Computed values

At the transition-state theory on r²SCAN+rVV10 level, the reaction O-Hf(C5H5)(NMe2)2* + MeOH → O-Hf(C5H5)(NMe2)(OMe)* + HNMe2 (co-reactant's ligand exchange; following O-H* + HfCp(NMe2)3 → O-Hf(C5H5)(NMe2)2* + HNMe2; the grafted Hf is bonded to one O of the surface) on α-cristobalite SiO2(101) with 4.9 single silanols per nm² (1.63 nm² cell) (remark: this method missed its lab check on barriers; a higher saddle may lie on the way; a lower path may exist) shows a log10 r (r in s⁻¹ per free site), from the gas phase at 1 Torr and 200 °C of 4.3, a log10 r (r in s⁻¹ per free site), from the gas phase at 1 Torr and 300 °C of 3.8, a log10 r (r in s⁻¹ per free site), from the gas phase at 1 Torr and 400 °C of 3.4, a log10 of the rate constant in s⁻¹ from the adsorbed state at 100 °C of 6.6, a log10 of the rate constant in s⁻¹ from the adsorbed state at 200 °C of 8.0 and a log10 of the rate constant in s⁻¹ from the adsorbed state at 300 °C of 8.8.